| formula | system | functional | remark | result |
|---|---|---|---|---|
| fluorinated monoclinic HfO2(001), with 7.6 bridging F per nm² | Cl atom (bonded to Cl) of intact adsorbed Cl2, coverage 0.95 per nm² | PBEsol ΔSCF on r2SCAN+rVV10 geometries | not checked against measurements; one of several forms of this termination; the surface is metastable, as it has a lower form; less sure, as electrons probably drifted into a level that the hole pulls down | core-level Cl 2p3/2 binding-energy shift (relative to Cl bonded to Cl in gaseous Cl2) -2.17 eV |
| clean (-111) face of ZrO2 in the monoclinic phase | Cl atom (bonded to Ta; Cl-Ta 2.31 Å; one of 2 alike) of intact adsorbed TaCl5, coverage = 0.75/nm2 | HSE06 ΔSCF on r2SCAN+rVV10 geometries | not checked against measurements | core-level Cl 2p3/2 binding-energy shift (relative to Cl bonded to Ta in gaseous TaCl5, a mean over 5 such atoms) -1.88 eV |